Computed values

HSE06 hybrid DFT run on TaSi2 (P3112), Zn substituting for Si, 1 in 18 finished: electronic density of states near the Fermi level (within about 0.4 eV) = 0.228 states/eV per atom
DFT-LDA run on Sc12In3Sn (P4/mmm) finished: electronic density of states near the Fermi level (within about 0.4 eV) = 1.506 states/eV per atom
DFT-LDA run on BaPd4B (Pnma) finished: electronic density of states near the Fermi level (within about 0.4 eV) = 0.300 states/eV per atom
HSE06 hybrid DFT run on A15 Mo3Si finished: electronic density of states near the Fermi level (within about 0.4 eV) = 0.390 states/eV per atom
SCAN+rVV10 run on Ta3Ti2VC6 (P-1), niobium-for-tantalum substitution (site 2 of 2), 1 in 6 finished: electronic density of states near the Fermi level (within about 0.4 eV) = 0.340 states/eV per atom
r2SCAN meta-GGA run on Rh5PtNi2 (I4/mmm), neutral nickel vacancy, 32-atom cell finished: electronic density of states near the Fermi level (within about 0.4 eV) = 1.135 states/eV per atom, spin polarisation in the vicinity of the Fermi level = -31.09 %, total spin magnetic moment of the cell = 18.35 μB, largest on-site spin moment = 1.064 μB
DFT (PBEsol) run on Ta4W3Ir (Pmmm), hafnium-for-tantalum substitution (next to 8 W), 6.25% Hf finished: electronic density of states near the Fermi level (within about 0.4 eV) = 0.539 states/eV per atom
WC run on HfTi5NbN7 (Imm2), molybdenum-for-titanium substitution (site 5 of 5), 10% Mo (remark: doubtful: the cells may differ in a second way, such as a distortion that only some of them made, so their differences needn't come from the stated change) finished: electronic density of states near the Fermi level (within about 0.4 eV) = 0.408 states/eV per atom
WC run on Li8NbO6 (R-3), sulfur-for-oxygen substitution, 16.7% S (remark: doubtful: a missing or small moment may come from starting with too little spin, or none) finished: electronic density of states near the Fermi level (within about 0.4 eV) = 0.331 states/eV per atom
HSE12 run on Pd8Zn2As (Immm), neutral Pd vacancy (next to 8 Pd and 4 Zn), 33-atom cell finished: electronic density of states near the Fermi level (within about 0.4 eV) = 0.237 states/eV per atom
DFT (PBEsol) run on Fe4Pd4Ni5 (I4/m) finished: electronic density of states near the Fermi level (within about 0.4 eV) = 0.862 states/eV per atom, spin polarisation in the vicinity of the Fermi level = -59.30 %, G_Hill = 75.00 GPa, E_Hill = 200.4 GPa, elastic stiffness coefficient c11 = 281.7 GPa, elastic stiffness coefficient c12 = 154.1 GPa
DFT-LDA run on VWGeSi3 (P4mm), arsenic-for-germanium substitution, 1 in 4 finished: electronic density of states near the Fermi level (within about 0.4 eV) = 0.309 states/eV per atom
r2SCAN+rVV10 run on ScPdGa5 (P4/mmm), neutral scandium-on-palladium antisite, 28-atom cell finished: electronic density of states near the Fermi level (within about 0.4 eV) = 0.343 states/eV per atom
HSE12s run on HfTa5C6 (P-3m1), scandium-for-hafnium substitution, 1 in 4 finished: electronic density of states near the Fermi level (within about 0.4 eV) = 0.250 states/eV per atom
HISS run on BaTa5O8 (P4/m), neutral interstitial nitrogen, 28-atom cell finished: electronic density of states near the Fermi level (within about 0.4 eV) = 0.156 states/eV per atom
DFT-LDA run on V3Te2 (I4/mmm), neutral Te vacancy, 25-atom cell finished: electronic density of states near the Fermi level (within about 0.4 eV) = 0.790 states/eV per atom
PBEsol+SOC run on GdNi4In (F-43m) finished: electronic density of states near the Fermi level (within about 0.4 eV) = 0.780 states/eV per atom, largest on-site spin moment = 6.737 μB, maximum magnitude of the site-projected orbital moment = 0.035 μB
optB86b-vdW run on CoAgSb2 (P-3m1) finished: electronic density of states near the Fermi level (within about 0.4 eV) = 0.664 states/eV per atom
DFT (PBEsol) run on YIrAl4Si2 (P4/mmm), nickel-for-iridium substitution, 1 in 4 finished: electronic density of states near the Fermi level (within about 0.4 eV) = 0.332 states/eV per atom
HSE06 hybrid DFT run on Hf4NbC4 (I4/m), molybdenum-for-niobium substitution, 1 in 4 finished: electronic density of states near the Fermi level (within about 0.4 eV) = 0.336 states/eV per atom
r2SCAN+SOC run on Ba2Pd3Ga4Sn (C222), aluminum-for-gallium substitution (site 1 of 3), 1 in 12 finished: electronic density of states near the Fermi level (within about 0.4 eV) = 0.513 states/eV per atom
DFT (PBEsol) run on HfTi5Co4Li6 (Amm2) finished: electronic density of states near the Fermi level (within about 0.4 eV) = 0.798 states/eV per atom, mixing enthalpy with respect to P-62m Hf3Co2Li3 and P-62m Ti3Co2Li3 = 7.739 meV atom⁻¹
HSE03 run on Au2Ag (I4_1/amd) finished: electronic density of states near the Fermi level (within about 0.4 eV) = 0.266 states/eV per atom
HSE03 run on VWIr2 (P4/mmm), neutral iridium-on-vanadium antisite, 32-atom cell finished: electronic density of states near the Fermi level (within about 0.4 eV) = 0.509 states/eV per atom